Computed values

With r2SCAN ΔSCF, we obtain for a Ga atom (with a share of the trapped electrons; neighbours O at 1.84, 1.86 and 1.89 Å; nearest metal Ga at 2.83 Å; 1.71 Å from the defect) at an O vacancy (charge 0; the missing O was bonded to 2 Ga and 1 Zn; nearest metals Zn at 1.6 Å, Ga at 1.7 Å, Ga at 1.7 Å, Ga at 3.2 Å and Ga at 3.7 Å) in amorphous GaZnO_x (Ga/Zn = 5/1) (remark: not checked against measurements; a learned potential made the glass) a Ga 2p core-level binding energy shift relative to the Ga average in the defect-free film of -0.03 eV.

With HSE06 ΔSCF on r2SCAN geometries, we obtain for a Ga atom (with a share of the trapped electrons; neighbours O at 1.84, 1.89 and 1.93 Å; nearest metal Ga at 2.44 Å; 1.74 Å from the defect) at an O vacancy holding one H (charge -1; as H on metal; the missing O was bonded to 2 Ga and 1 Zn; nearest metals Ga at 1.5 Å, Ga at 1.7 Å, Zn at 2.1 Å, Zn at 3.2 Å and Zn at 3.4 Å) in amorphous In-Ga-Zn oxide (In:Ga:Zn = 1:1:2) (remark: not checked against measurements; a learned potential made the glass; metals trap two of the electrons, and in HSE06 such forms are almost never as stable as charge +1; without the cell's charged background, about 0.2 eV higher per unit of positive charge) a Ga 2p core-level binding energy shift relative to the Ga average in the defect-free film of -0.85 eV.